DFT results

LiLuF4 (space group I41/a), (112) surface by r2SCAN => ionization energy 8.69 eV